Calculations on gaseous B(O)Me (name: methyloxoboron) with ωB97M-V//ωB97X-D3(BJ) (remark: not checked against measurements) yield a vertical ionisation energy (VIE) of 12.50 eV and a first adiabatic ionization energy of 11.99 eV.
Calculations on gaseous PtI3 (name: platinum triiodide) with PBE0-D3(BJ)//ωB97X-D3(BJ) (remark: not checked against measurements) yield a vertical ionisation energy (VIE) of 8.44 eV and an adiabatic electron affinity Eea of 3.76 eV.
Calculations on gaseous AlF(NH2) (name: amidofluoroaluminium) with B2GP-PLYP-D3(BJ)//ωB97X-D3(BJ) (remark: not checked against measurements) yield a vertical ionisation energy (VIE) of 8.56 eV, a first adiabatic ionization energy of 7.58 eV, a vertical electron affinity of 1.08 eV, an adiabatic electron affinity Eea of 1.35 eV and a negative-ion vertical detachment energy of 1.64 eV.
Calculations on gaseous Hhfac (name: hexafluoroacetylacetone (enol)) with B2GP-PLYP-D3(BJ)//ωB97X-D3(BJ) yield a vertical ionisation energy (VIE) of 10.75 eV, a first adiabatic ionization energy of 10.31 eV and an adiabatic electron affinity Eea of 1.60 eV.
With r2SCAN-D4//ωB97X-D3(BJ), we obtain for gaseous Sn(OEt) (name: ethoxotin) (remark: not checked against measurements) a vertical ionisation energy (VIE) of 6.74 eV, a first adiabatic ionization energy of 6.40 eV, a vertical electron affinity of 0.92 eV, an adiabatic electron affinity Eea of 1.08 eV and a negative-ion vertical detachment energy of 1.16 eV.
With ωB97M-V//ωB97X-D3(BJ), we obtain for gaseous SF4Br (name: bromotetrafluorosulfur) (remark: not checked against measurements; a species has a lower, rearranged form; the neutral has a lower form) a vertical ionisation energy (VIE) of 10.90 eV, an adiabatic ionization energy (AIE) with the cation as a loose complex of fragments of 8.41 eV, a vertical electron affinity of 2.55 eV and an adiabatic electron affinity Eea of 4.90 eV.
Calculations on gaseous FeCpMe(CO) (name: carbonyl(cyclopentadienyl)(methyl)iron) with ωB97M-V//ωB97X-D3(BJ) (remark: not checked against measurements) yield a vertical ionisation energy (VIE) of 7.50 eV, a vertical electron affinity of 0.72 eV, an adiabatic electron affinity Eea of 0.95 eV and a negative-ion vertical detachment energy of 1.12 eV.
Calculations on gaseous BMe2(NMe3) (name: dimethyl(trimethylamine)boron) with PBE0-D3(BJ)//ωB97X-D3(BJ) (remark: not checked against measurements) yield a vertical ionisation energy (VIE) of 5.16 eV and a first adiabatic ionization energy of 4.27 eV.
With B2GP-PLYP-D3(BJ)//ωB97X-D3(BJ), we obtain for gaseous GeMe3(OCH2CF3) (name: trimethyl(2,2,2-trifluoroethoxy)germane) (remark: not checked against measurements) a vertical ionisation energy (VIE) of 10.00 eV and a first adiabatic ionization energy of 9.21 eV.
With r2SCAN-D4//ωB97X-D3(BJ), we obtain for gaseous Ir(CO)(N2) (name: carbonyl(dinitrogen)iridium) (remark: not checked against measurements) a vertical ionisation energy (VIE) of 8.49 eV and a first adiabatic ionization energy of 8.52 eV.
Calculations on gaseous AlBr3(thf) (name: tribromo(tetrahydrofuran)aluminium) with PBE0-D3(BJ)//ωB97X-D3(BJ) (remark: not checked against measurements) yield a vertical ionisation energy (VIE) of 9.39 eV, a first adiabatic ionization energy of 9.00 eV, an adiabatic EA (anion relaxes to weakly associated fragments) of 0.38 eV and a VDE of the anion (dissociated into weakly bound fragments) of 2.93 eV.
Calculations on gaseous Nb(OEt)2 (name: diethoxoniobium) with ωB97M-V//ωB97X-D3(BJ) (remark: not checked against measurements) yield a vertical ionisation energy (VIE) of 6.57 eV, a first adiabatic ionization energy of 6.46 eV, a vertical electron affinity of 0.52 eV, an adiabatic electron affinity Eea of 0.59 eV and a negative-ion vertical detachment energy of 0.59 eV.
With B2GP-PLYP-D3(BJ)//ωB97X-D3(BJ), we obtain for gaseous AlF2Br (name: bromodifluoroaluminium) a vertical ionisation energy (VIE) of 11.77 eV and a first adiabatic ionization energy of 11.24 eV.
With ωB97M-V//ωB97X-D3(BJ), we obtain for gaseous Co(PF3)3 (name: tris(trifluorophosphine)cobalt) (remark: not checked against measurements) a vertical ionisation energy (VIE) of 8.18 eV and a first adiabatic ionization energy of 7.11 eV.
With r2SCAN-D4//ωB97X-D3(BJ), we obtain for gaseous IrBr2 (name: iridium dibromide) (remark: not checked against measurements) a vertical ionisation energy (VIE) of 9.38 eV, a vertical electron affinity of 2.88 eV, an adiabatic electron affinity Eea of 2.96 eV and a negative-ion vertical detachment energy of 3.07 eV.
With PBE0-D3(BJ)//ωB97X-D3(BJ), we obtain for gaseous Nb(NEt2)2 (name: bis(diethylamido)niobium) (remark: not checked against measurements) a vertical ionisation energy (VIE) of 5.86 eV, an adiabatic ionization energy (AIE) including structural rearrangement of the cation of 5.47 eV, a vertical electron affinity of 0.06 eV, an adiabatic electron affinity Eea of 0.11 eV and a negative-ion vertical detachment energy of 0.11 eV.
Calculations on gaseous TaH2F3 (name: trifluorodihydridotantalum) with B2GP-PLYP-D3(BJ)//ωB97X-D3(BJ) (remark: not checked against measurements) yield a vertical ionisation energy (VIE) of 11.89 eV, an adiabatic ionization energy (AIE) including structural rearrangement of the cation of 8.95 eV, a vertical electron affinity of 0.47 eV, an adiabatic electron affinity Eea of 1.28 eV and a negative-ion vertical detachment energy of 2.27 eV.
With CCSD(T)//ωB97X-D3(BJ), we obtain for gaseous In(NH2)3 (name: triamidoindium) (remark: not checked against measurements) a vertical ionisation energy (VIE) of 9.12 eV, a first adiabatic ionization energy of 8.46 eV, an adiabatic electron affinity Eea of 0.50 eV and a negative-ion vertical detachment energy of 1.30 eV.
Calculations on gaseous Ga(acac)3 (name: tris(acetylacetonato)gallium) with PBE0-D3(BJ)//ωB97X-D3(BJ) (remark: not checked against measurements) yield a vertical ionisation energy (VIE) of 7.74 eV, a first adiabatic ionization energy of 7.47 eV, an adiabatic electron affinity Eea of 0.16 eV and a negative-ion vertical detachment energy of 0.64 eV.
Calculations on gaseous GeH2F2 (name: difluorogermane) with PBE0-D3(BJ)//ωB97X-D3(BJ) yield a vertical ionisation energy (VIE) of 12.62 eV.
With CCSD(T)//ωB97X-D3(BJ), we obtain for gaseous GaMe(OMe)2 (name: dimethoxo(methyl)gallium) (remark: not checked against measurements) a vertical ionisation energy (VIE) of 9.95 eV, an adiabatic ionization energy (AIE) including structural rearrangement of the cation of 8.64 eV, an adiabatic electron affinity Eea of 0.28 eV and a negative-ion vertical detachment energy of 1.43 eV.
Calculations on gaseous SnOI (name: iodooxotin) with r2SCAN-D4//ωB97X-D3(BJ) (remark: not checked against measurements) yield a vertical ionisation energy (VIE) of 9.30 eV, an adiabatic ionization energy (AIE) including structural rearrangement of the cation of 7.79 eV and an adiabatic electron affinity Eea of 3.24 eV.
Calculations on gaseous VO(OiPr) (name: isopropoxooxovanadium) with ωB97M-V//ωB97X-D3(BJ) (remark: not checked against measurements; unsure, as CCSD(T) disagrees) yield a vertical ionisation energy (VIE) of 8.37 eV and a first adiabatic ionization energy of 7.63 eV.
Calculations on gaseous ZrCl3(NMe2) (name: trichloro(dimethylamido)zirconium) with ωB97M-V//ωB97X-D3(BJ) (remark: not checked against measurements) yield a vertical ionisation energy (VIE) of 9.23 eV, a vertical electron affinity of 0.47 eV, an adiabatic electron affinity Eea of 1.09 eV and a negative-ion vertical detachment energy of 1.69 eV.